Simulation summary

Q: What does WC give for a (010)-oriented Ni₂GeSi surface (space group P2₁/m) (slab thickness = 6.9 Å) (remark: doubtful: it includes the strain energy of another functional's geometry)?
A: The surface energy σ is 1.82 J/m2.

Q: What does SevenNet-l3i5 (machine-learned potential) give for a (010)-oriented TiIrO₄ surface (space group Cmmm) (slab thickness = 13.1 Å)?
A: The surface energy σ is 0.67 J/m2.

Q: What does DFT (LDA) give for a (110)-oriented ZB InP surface (slab thickness = 10.3 Å)?
A: The surface energy σ is 0.80 J/m2.
In experiments on it, the surface energy is 0.86 J/m² ((110) face, fracture surface energy).

Q: What does PET-OMAD-S (machine-learned potential) give for a (112̄0)-oriented Al₃N₂As surface (space group P3m1) (slab thickness = 9.8 Å)?
A: The surface energy σ is 0.43 J/m2.

Q: What does DFT-PBEsol give for a (112̄0)-oriented Bh-ordered CoPt surface (slab thickness = 6.7 Å)?
A: The surface energy σ is 2.45 J/m2.

Task: estimate the BLYP result for a (112̄0)-oriented WC-type NbN surface (space group P6̄m2) (slab thickness = 8.8 Å) (remark: doubtful: it includes the strain energy of another functional's geometry).
Answer: surface energy σ 2.37 J/m2

Task: estimate the DFT-PBE result for a (100)-oriented TiMo surface (space group Cmmm) (slab thickness = 9.5 Å).
Answer: surface energy σ 2.43 J/m2

Task: estimate the DFT-PBE result for a (001)-oriented W₂MoSi₆ surface (space group C222) (slab thickness = 13.3 Å).
Answer: surface energy σ 1.99 J/m2

Task: estimate the PET-OMAD-S (machine-learned potential) result for a (001)-oriented MoCr₂Si₆ surface (space group C222) (slab thickness = 12.9 Å).
Answer: surface energy σ 1.93 J/m2

Task: estimate the DFT-PBEsol result for a (001)-oriented monoclinic ZnWO₄ surface (slab thickness = 7.4 Å).
Answer: surface energy σ 1.17 J/m2

Q: What does DFT-r2SCAN give for the (11-20) surface of SnPb2SeTe2 (space group P-3m1) (6.6 Å film)?
A: The surface energy σ is 0.50 J/m2.

Task: estimate the PET-OMAD-S (machine-learned potential) result for a (110)-oriented AlCu surface (space group P4/mmm) (slab thickness = 11.8 Å).
Answer: surface energy σ 1.26 J/m2

Q: What does PBE+D3(BJ) give for the (11-20) surface of Mg2Hg2S3Se (space group R3m) (8.4 Å film) (remark: doubtful: it includes the strain energy of another functional's geometry)?
A: The surface energy σ is 0.52 J/m2.

Q: What does SCAN give for the (11-20) surface of alpha-Mg3Bi2 (space group P-3m1) (4.7 Å film) (remark: doubtful: it includes the strain energy of another functional's geometry)?
A: The surface energy σ is 0.45 J/m2.

Q: What does SevenNet-0 (machine-learned potential) give for a (0001)-oriented AlGaO₃ surface (space group R3̄) (slab thickness = 4.4 Å)?
A: The surface energy σ is 1.00 J/m2.

Task: estimate the MACE-MPA-0 (machine-learned potential) result for a (010)-oriented Be₃ZnO₄ surface (space group Amm2) (slab thickness = 10.2 Å).
Answer: surface energy σ 3.07 J/m2

Q: What does DFT-PBEsol give for the (100) surface of Pd2Ni3 (space group C2/m) (7.4 Å film) (remark: doubtful: it includes the strain energy of another functional's geometry)?
A: The surface energy σ is 2.25 J/m2.

Q: What does MACE-MPA-0 (machine-learned potential) give for a (112̄0)-oriented LiRh surface (space group P6̄m2) (slab thickness = 7.9 Å)?
A: The surface energy σ is 1.51 J/m2.

Task: estimate the DFT-r2SCAN result for a (001)-oriented HfTiO₄ surface (space group C2/m) (slab thickness = 14.4 Å) (remark: doubtful: it includes the strain energy of another functional's geometry).
Answer: surface energy σ 1.57 J/m2

Q: What does BLYP give for a (112̄0)-oriented InGaAs₂ surface (space group P3m1) (slab thickness = 8.3 Å) (remark: doubtful: it includes the strain energy of another functional's geometry)?
A: The surface energy σ is 0.26 J/m2.

Task: estimate the DFT (LDA) result for the (010) surface of W3GeSi5 (space group Fmm2) (6.8 Å film) (remark: doubtful: it includes the strain energy of another functional's geometry).
Answer: surface energy σ 2.75 J/m2

Q: What does DFT-PBEsol give for a (100)-oriented HInO₂ surface (space group Pmn2₁) (slab thickness = 10.0 Å) (remark: doubtful: it includes the strain energy of another functional's geometry)?
A: The surface energy σ is 1.24 J/m2.

Task: estimate the PBE+D3(BJ) result for a (010)-oriented Sr₃As₄ surface (space group Fdd2) (slab thickness = 13.3 Å) (remark: doubtful: it includes the strain energy of another functional's geometry).
Answer: surface energy σ 0.72 J/m2

Task: estimate the MACE-MPA-0 (machine-learned potential) result for the (10-11) surface of AgIn2 (space group P-3m1) (13.4 Å film).
Answer: surface energy σ 0.47 J/m2

Task: estimate the SevenNet-0 (machine-learned potential) result for a (101̄0)-oriented wurtzite MgO surface (space group P6₃mc) (slab thickness = 11.4 Å).
Answer: surface energy σ 1.27 J/m2
As measured, MgO (Fm-3m) has a surface energy of 1.2 J/m² (experimental).

Task: estimate the DFT-PBEsol result for a (010)-oriented Ta₂O₅ surface (space group Pmmn) (slab thickness = 13.1 Å) (remark: doubtful: it includes the strain energy of another functional's geometry).
Answer: surface energy σ 0.86 J/m2

Q: What does DFT-PBE give for the (11-20) surface of Li2CdZnP2 (space group R3m) (6.3 Å film)?
A: The surface energy σ is 0.57 J/m2.

Task: estimate the DFT-r2SCAN result for a (0001)-oriented HfZr₂S₆ surface (space group P3̄m1) (slab thickness = 8.7 Å).
Answer: surface energy σ 0.68 J/m2

Q: What does DFT (LDA) give for the (010) surface of TaV2W3 (space group Cmmm) (6.7 Å film)?
A: The surface energy σ is 3.26 J/m2.

Q: What does DFT (LDA) give for a (110)-oriented L10 NiPt surface (space group P4/mmm) (slab thickness = 11.5 Å) (remark: doubtful: it includes the strain energy of another functional's geometry)?
A: The surface energy σ is 2.81 J/m2.

Task: estimate the PET-OMat-S (machine-learned potential) result for a (010)-oriented Tl₂BiSbSe₄ surface (space group C2/m) (slab thickness = 10.5 Å).
Answer: surface energy σ 0.36 J/m2

Task: estimate the PET-MAD-S 1.6 (machine-learned potential) result for a (112̄0)-oriented BiSb₃ surface (space group R3m) (slab thickness = 4.4 Å).
Answer: surface energy σ 0.29 J/m2